Simulation summary

Task: estimate the r²SCAN+rVV10 result for Ir2OS3 (space group P2/m, monoclinic).
Answer: E_f -0.5 eV/atom

Task: estimate the r2SCAN result for Cu8Bi (space group C2/m, monoclinic).
Answer: E_f 0.0 eV/atom

Task: estimate the r²SCAN+rVV10 result for LuVBi2 (space group I4mm, tetragonal).
Answer: E_f -0.5 eV/atom

Q: What does r2SCAN give for Hf2B (space group P-3m1, trigonal)?
A: The E_f is -0.3 eV/atom.

Q: What does r2SCAN give for Sn5Si (space group P63/mcm, hexagonal)?
A: The E_f is 0.1 eV/atom.

Task: estimate the r²SCAN+rVV10 result for MgCu2Sb2 (space group P-4m2, tetragonal).
Answer: E_f -0.1 eV/atom

Task: estimate the r2SCAN result for ZnHfN (space group Pmm2).
Answer: E_f -1.2 eV/atom

Q: What does r2SCAN give for Mg4VO5 (space group R-3m)?
A: The E_f is -2.8 eV/atom.

Task: estimate the r2SCAN result for Cs4NaPbNS3 (space group P-1).
Answer: E_f -1.0 eV/atom

Q: What does r2SCAN give for InTiWN2 (space group Amm2, orthorhombic)?
A: The E_f is -0.9 eV/atom.

Q: What does r²SCAN+U give for Ni3TiO5 (space group P63/mmc)?
A: The E_f is -1.6 eV/atom.

Q: What does r2SCAN give for Er4Mn3Ni13B4 (space group Amm2)?
A: The E_f is -0.4 eV/atom.

Task: estimate the r²SCAN+U+rVV10 result for CoSnF4 (space group P21/c).
Answer: E_f -2.4 eV/atom

Task: estimate the r2SCAN result for Ba2Mg3O5 (space group Cmc21, orthorhombic).
Answer: E_f -2.8 eV/atom

Task: estimate the r²SCAN+rVV10 result for TiCoNi2Sb4 (space group P2/m, monoclinic).
Answer: E_f -0.2 eV/atom

Q: What does r2SCAN give for Mg2MnRuN4 (space group P4/mmm, tetragonal)?
A: The E_f is -0.4 eV/atom.

Q: What does r2SCAN give for Mo4Si (space group Pnnm, orthorhombic)?
A: The E_f is -0.1 eV/atom.

Task: estimate the r2SCAN result for Cu2RuO6 (space group P-1, triclinic).
Answer: E_f -0.7 eV/atom

Task: estimate the r2SCAN result for Ta4Si (space group Cmmm, orthorhombic).
Answer: E_f -0.2 eV/atom

Q: What does HSE06 give for alpha-Fe2O3?
A: The E_f is -1.8 eV/atom.
Measurements on it find a formation enthalpy of -824.2 kJ/mol.

Q: What does r2SCAN give for MgCuZn3 (space group R-3m, rhombohedral)?
A: The E_f is -0.1 eV/atom.

Task: estimate the HSE06 result for ordered In0.25Al0.75As (space group P-43m, cubic).
Answer: E_f -0.5 eV/atom

Task: estimate the r²SCAN+rVV10 result for V3PdSb3 (space group P1, triclinic).
Answer: E_f -0.3 eV/atom

Task: estimate the r2SCAN result for NaMg4 (space group I4/mmm, tetragonal).
Answer: E_f 0.1 eV/atom

Q: What does r²SCAN+rVV10 give for AgTiVO5 (space group P21/c, monoclinic)?
A: The E_f is -2.4 eV/atom.

Q: What does r2SCAN give for Sm3Ir3O11 (space group Pn-3, cubic)?
A: The E_f is -2.2 eV/atom.

Q: What does r²SCAN+rVV10 give for Fe4CoNiPd2Al8 (space group P4/mmm, tetragonal)?
A: The E_f is -0.5 eV/atom.

Q: What does BEEF-vdW give for PdPtZn2 (space group I4/mmm)?
A: The E_f is -0.6 eV/atom.

Task: estimate the r²SCAN+U result for MnZrO3 (space group R3c).
Answer: E_f -3.1 eV/atom

Q: What does r²SCAN+rVV10 give for PtWSe4 (space group P312, trigonal)?
A: The E_f is -0.5 eV/atom.

Q: What does r²SCAN+rVV10 give for AgCu2SbO4 (space group P-1) (no spin)?
A: The E_f is -0.8 eV/atom.

Q: What does r2SCAN give for Ru5PdGa6 (space group Immm, orthorhombic)?
A: The E_f is -0.4 eV/atom.